Computed values

* clean Ru(0001), reaction AlMe3 → AlMe2* + Me* (AlMe3 = trimethylaluminium) at a full inhibitor layer of acetic acid (bound by AcOH → C2H3O2* + ½ H2; 7.6 per nm²), less one molecule per cell,, simulation cell cross-section 1.57 nm²: r2SCAN+rVV10 (remark: not checked against measurements; the top may be a constrained point on the way into the layer) transition-state energy (relative to the separated reactants) -0.54 eV
* amorphous HfO2 surface with an OH density of 6.7 nm⁻², reaction [C2H2N3]* + Hf(NMe2)4 → NMe2* + [C2H2N3]Hf(NMe2)3* (Hf(NMe2)4 = tetrakis(dimethylamido)hafnium) at a full inhibitor layer of 1,2,4-triazole (bound by triazole + OH* → C2H2N3* + H2O; 4.2 per nm²), simulation cell cross-section 1.19 nm²: r2SCAN+rVV10 (remark: not checked against measurements; an unconfirmed saddle; one patch of a glass that a learned potential made) transition-state energy (relative to the separated reactants) -0.14 eV, activation barrier (from the adsorbed state) 1.19 eV
* clean Cu(111), reaction MoO2Cl2 → MoO2Cl* + Cl* at a full inhibitor layer of pyridine (bound by pyridine → C5H4N* + ½ H2; 4.7 per nm²), simulation cell cross-section 1.48 nm²: optB88-vdW//r2SCAN+rVV10 (remark: not checked against measurements; the inhibitors move aside, over an unknown barrier) transition-state energy (relative to the separated reactants) 0.63 eV, shift of the transition-state energy by the inhibitor (inhibited less uninhibited surface, each at its best site) 1.43 eV, reaction energy (from the separated reactants to the adsorbed products) -0.46 eV
* hydroxylated ZrO2(-111) in the monoclinic phase, with 4.5 bridging OH/nm², reaction aniline → NHPh* + H* (by N-H scission), simulation cell cross-section 1.33 nm²: ωB97M-V//r2SCAN+rVV10 (remark: r2SCAN+rVV10 missed its lab check on barriers) transition-state energy (relative to the separated reactants) -0.70 eV
* amorphous Al2O3 surface with an OH density of 7.2 nm⁻², reaction O-H* + Mo(PhEt)2 → O-Mo(PhEt)(PhEt·H)* (Mo(PhEt)2 = bis(ethylbenzene)molybdenum) at a full inhibitor layer of butylphosphonic acid (bound by BuPO3H2 + OH* → PC4H10O3* + H2O; 5.4 per nm²), simulation cell cross-section 1.11 nm²: HSE06-D3(BJ)//r2SCAN+rVV10 (remark: not checked against measurements; a surface atom is drawn up, over an unknown barrier; from a constrained structure, not a true saddle; one patch of a glass that a learned potential made; the reference layer relaxed to a lower form; the slab has a lower form) transition-state energy (relative to the separated reactants) 15.50 eV, shift of the transition-state energy by the inhibitor (inhibited less uninhibited surface, each at its best site) 15.14 eV
* amorphous Si3N4 with 4.3 NH2 and 4.3 NH per nm², reaction Ru(tmm)(CO)3 → Ru(tmm)(CO)2* + CO (Ru(tmm)(CO)3 = tricarbonyl(trimethylenemethane)ruthenium) at a full inhibitor layer of methanesulfonic acid (bound by MeSO3H + NH2* → CH3SO3* + NH3; 3.4 per nm²), 1.16 nm² cell: optB88-vdW//r2SCAN+rVV10 (remark: not checked against measurements; from a constrained structure, not a true saddle; its edge-sharing tetrahedra may be unusually reactive; one patch of a glass that a learned potential made; the slab has a lower form) transition-state energy (relative to the separated reactants) 3.17 eV, activation barrier (from the adsorbed state) 3.98 eV, shift of the transition-state energy by the inhibitor (inhibited less uninhibited surface, each at its best site) 2.46 eV
* clean Mo(110), reaction MoOF4 → MoOF3* + F* at a full inhibitor layer of (dimethylamino)trimethylsilane (bound by SiMe3(NMe2) → SiC5H14N* + ½ H2; 2.0 per nm²), simulation cell cross-section 1.54 nm²: r2SCAN+rVV10 (remark: not checked against measurements; the inhibitors move aside, over an unknown barrier) transition-state energy (relative to the separated reactants) -3.65 eV, activation barrier (from the adsorbed state) 0.13 eV, reaction energy (from the separated reactants to the adsorbed products) -3.80 eV
* disordered RuO2 on Ru(0001) with an OH density of 3.8 nm⁻² (ruthenium native-oxide model), reaction O-H* + SiMe3(NMe2) → O-SiMe3* + HNMe2 (SiMe3(NMe2) = (dimethylamino)trimethylsilane), simulation cell cross-section 1.57 nm²: optB88-vdW//r2SCAN+rVV10 (remark: r2SCAN+rVV10 missed its lab check on barriers; a structure isn't fully relaxed; its electronic state is in doubt; one patch of a glass that a learned potential made; other bonds change too) transition-state energy (relative to the separated reactants) -0.64 eV